NaLaO2 (C2/c) / r2SCAN / ΔE_f: -2.9 eV atom⁻¹
La₂Y₂N₂S₃ (No. 12) / PBE / ΔE_f: -1.9 eV atom⁻¹
Li2MgGeS4 (I-4) / r2SCAN / ΔE_f: -1.2 eV atom⁻¹
cesium dichlorobromide (No. 205) / r2SCAN / ΔE_f: -1.3 eV atom⁻¹
Mn₄FeSb₅ (manganese iron antimonide) (No. 194) / r2SCAN / ΔE_f: -0.2 eV atom⁻¹
Hf-Mn-Pt compound HfMnPt₂ (No. 225) / r2SCAN / ΔE_f: -0.9 eV atom⁻¹
Na₅Co₃Mn₂O₁₀ (sodium cobalt manganese oxide) (No. 12) / r2SCAN+U / ΔE_f: -1.7 eV atom⁻¹
KAuSe (potassium gold selenide) (No. 63) / PBE / ΔE_f: -0.8 eV atom⁻¹